Randomly distributed Al vacancies in Al3Nb (No. 139) (tetragonal D022, Al-site defect fraction 4%, equivalent to 3.1 in every 100 lattice sites) was studied in GGA-PBEsol, where its atomic RMSD from ideal lattice sites equals 0.06 Å and its largest principal strain against the perfect crystal at equal volume (in any cell, uncertain by up to 2 points) equals 0.9 %. Within GGA-PBEsol, silicon atoms randomly occupying titanium lattice sites in TiSi2 (No. 70) (c = 11.9/100 per lattice site, or 36% relative to Ti sites only) (remark: the lattice partly rebuilt itself on relaxing; a cell changed shape, which a film might not allow; not fully relaxed) is found to have an atomic RMSD from ideal lattice sites of 0.44 Å and a largest principal strain against the perfect crystal at equal volume (in any cell, uncertain by up to 2 points) of 3.9 %. Within GGA-PBEsol, randomly distributed Al vacancies in IrAl (No. 221) (c = 2.8/100 per lattice site, or 6% relative to Al sites only) is found to have an atomic RMSD from ideal lattice sites of 0.04 Å and a largest principal strain against the perfect crystal at equal volume (in any cell, uncertain by up to 2 points) of 0.1 %. Randomly placed Rh atoms on Si sites in RhSi (Pnma) (6.0 per 100 lattice sites, or 12% of the Si sites) was studied in GGA-PBEsol (remark: many defects may have changed form on relaxing; a cell changed shape, which a film might not allow), where its atomic RMSD from ideal lattice sites equals 0.24 Å and its largest principal strain against the perfect crystal at equal volume (in any cell, uncertain by up to 2 points) equals 5.6 %. Silicon atoms randomly occupying copper lattice sites in Cu (No. 225) (concentration of 2.9 per 100 host sites) was studied in GGA-PBEsol, where its atomic RMSD from ideal lattice sites equals 0.02 Å and its largest principal strain against the perfect crystal at equal volume (in any cell, uncertain by up to 2 points) equals 0.4 %. Randomly distributed N interstitials in W (No. 229) (concentration of 12.0 per 100 host sites) was studied in GGA-PBEsol, where its atomic RMSD from ideal lattice sites equals 0.20 Å, its largest principal strain against the perfect crystal at equal volume (in any cell, uncertain by up to 2 points) equals 1.3 % and its average number of W neighbors per interstitial atom equals 5.8. Within GGA-PBEsol, randomly distributed Si vacancies in TaSi2 (No. 180) (c = 5.8/100 per lattice site, or 9% relative to Si sites only) is found to have an atomic RMSD from ideal lattice sites of 0.06 Å and a largest principal strain against the perfect crystal at equal volume (in any cell, uncertain by up to 2 points) of 0.4 %. Within GGA-PBEsol, randomly distributed Al vacancies in TiAl (No. 123) (c = 11.8/100 per lattice site, or 24% relative to Al sites only) (remark: the lattice partly rebuilt itself on relaxing; a cell changed shape, which a film might not allow) is found to have an atomic RMSD from ideal lattice sites of 0.84 Å and a largest principal strain against the perfect crystal at equal volume (in any cell, uncertain by up to 2 points) of 22.8 %. Randomly distributed N vacancies in TaN (No. 225) (c = 12.0/100 per lattice site, or 24% relative to N sites only) was studied in GGA-PBEsol (remark: the perfect host distorts too; part may come from the host's own distortion), where its atomic RMSD from ideal lattice sites equals 0.11 Å and its largest principal strain against the perfect crystal at equal volume (in any cell, uncertain by up to 2 points) equals 0.7 %. Site-exchange disorder in Al3Zr (No. 221) (S_LRO = 0.74, versus 1 for the ordered crystal and 0 for random site occupancy) was studied in GGA-PBEsol, where its atomic RMSD from ideal lattice sites equals 0.08 Å and its largest principal strain against the perfect crystal at equal volume (in any cell, uncertain by up to 2 points) equals 0.3 %. Silicon atoms randomly occupying nickel lattice sites in Ni2Si (No. 62) (c = 12.0/100 per lattice site, or 18% relative to Ni sites only) was studied in GGA-PBEsol (remark: many defects may have changed form on relaxing; a cell changed shape, which a film might not allow), where its atomic RMSD from ideal lattice sites equals 0.35 Å and its largest principal strain against the perfect crystal at equal volume (in any cell, uncertain by up to 2 points) equals 5.4 %. Randomly distributed H interstitials in CoSi (No. 198) (concentration of 12.0 per 100 host sites) was studied in GGA-PBEsol, where its atomic RMSD from ideal lattice sites equals 0.06 Å, its largest principal strain against the perfect crystal at equal volume (in any cell, uncertain by up to 2 points) equals 0.1 %, its average number of Si neighbors per interstitial atom equals 1 and its average number of Co neighbors per interstitial atom equals 3. Within GGA-PBEsol, chlorine atoms randomly occupying carbon lattice sites in TiC (No. 225) (c = 12.0/100 per lattice site, or 24% relative to C sites only) is found to have an atomic RMSD from ideal lattice sites of 0.21 Å and a largest principal strain against the perfect crystal at equal volume (in any cell, uncertain by up to 2 points) of 0.7 %. Randomly placed interstitial C atoms in Co (P63/mmc) (12.0 per 100 lattice sites, begun with parallel moments) was studied in GGA-PBEsol, where its atomic RMSD from ideal lattice sites equals 0.09 Å, its largest principal strain against the perfect crystal at equal volume (in any cell, uncertain by up to 2 points) equals 0.4 % and its average number of Co neighbors per interstitial atom equals 6. Within GGA-PBEsol, site-exchange disorder in Al2Y (No. 227) (S_LRO = 0.01, versus 1 for the ordered crystal and 0 for random site occupancy) (remark: the lattice partly rebuilt itself on relaxing; a cell changed shape, which a film might not allow) is found to have an atomic RMSD from ideal lattice sites of 1.4 Å and a largest principal strain against the perfect crystal at equal volume (in any cell, uncertain by up to 2 points) of 4.1 %. Site-exchange disorder in Mo5Si3 (No. 140) (S_LRO = 0.76, versus 1 for the ordered crystal and 0 for random site occupancy) was studied in GGA-PBEsol, where its atomic RMSD from ideal lattice sites equals 0.17 Å and its largest principal strain against the perfect crystal at equal volume (in any cell, uncertain by up to 2 points) equals 1.0 %. Randomly distributed Al vacancies in Al3Ti (No. 139) (tetragonal D022, Al-site defect fraction 16%, equivalent to 12.0 in every 100 lattice sites) was studied in GGA-PBEsol (remark: the lattice partly rebuilt itself on relaxing; a cell changed shape, which a film might not allow; not fully relaxed), where its atomic RMSD from ideal lattice sites equals 0.64 Å and its largest principal strain against the perfect crystal at equal volume (in any cell, uncertain by up to 2 points) equals 7.9 %. Within GGA-PBEsol, site-exchange disorder in IrSi (No. 62) (S_LRO = 0.50, versus 1 for the ordered crystal and 0 for random site occupancy) (remark: part may come from the host's own distortion; the lattice partly rebuilt itself on relaxing; a cell changed shape, which a film might not allow; not fully relaxed) is found to have an atomic RMSD from ideal lattice sites of 0.84 Å and a largest principal strain against the perfect crystal at equal volume (in any cell, uncertain by up to 2 points) of 10.8 %. Randomly placed Al atoms on Cu sites in CuAl2 (I4/mcm) (11.9 per 100 lattice sites, or 36% of the Cu sites) was studied in GGA-PBEsol, where its atomic RMSD from ideal lattice sites equals 0.16 Å and its largest principal strain against the perfect crystal at equal volume (in any cell, uncertain by up to 2 points) equals 1.0 %. Within GGA-PBEsol, randomly distributed H interstitials in Mo (No. 229) (concentration of 6.0 per 100 host sites) is found to have an atomic RMSD from ideal lattice sites of 0.04 Å, a largest principal strain against the perfect crystal at equal volume (in any cell, uncertain by up to 2 points) of 0.2 % and an average number of Mo neighbors per interstitial atom of 4. Boron atoms randomly occupying nitrogen lattice sites in HfN (No. 225) (c = 12.0/100 per lattice site, or 24% relative to N sites only) was studied in GGA-PBEsol, where its atomic RMSD from ideal lattice sites equals 0.04 Å and its largest principal strain against the perfect crystal at equal volume (in any cell, uncertain by up to 2 points) equals 0.1 %. Within GGA-PBEsol, osmium atoms randomly occupying aluminum lattice sites in OsAl (No. 221) (c = 6.1/100 per lattice site, or 12% relative to Al sites only) is found to have an atomic RMSD from ideal lattice sites of 0.08 Å and a largest principal strain against the perfect crystal at equal volume (in any cell, uncertain by up to 2 points) of 0.6 %. Aluminum atoms randomly occupying titanium lattice sites in TiN (No. 225) (c = 5.8/100 per lattice site, or 12% relative to Ti sites only) was studied in GGA-PBEsol, where its atomic RMSD from ideal lattice sites equals 0.04 Å and its largest principal strain against the perfect crystal at equal volume (in any cell, uncertain by up to 2 points) equals 0.2 %. Randomly placed N vacancies in Ta2N (P-3m1) (12.1 per 100 lattice sites, or 36% of the N sites) was studied in GGA-PBEsol (remark: a cell changed shape, which a film might not allow), where its atomic RMSD from ideal lattice sites equals 0.22 Å and its largest principal strain against the perfect crystal at equal volume (in any cell, uncertain by up to 2 points) equals 7.7 %.